Computed values

Re(0001) with 3.8 F/nm² on the terrace, etch step *ReF5 + *F → ReF6(g) (the Re is an adatom, and takes F from the terrace), 1.05 nm² surface cell
functional: r2SCAN+rVV10
Re-F distance at the transition state (a bond that the reaction forms): 2.36 Å
Re-F distance at the transition state (a bond that the reaction breaks, shorter of two): 2.10 Å
Re-F distance at the transition state (a bond that the reaction breaks, longer of two): 3.46 Å
lower bound on the transition state's imaginary frequency: 130 cm-1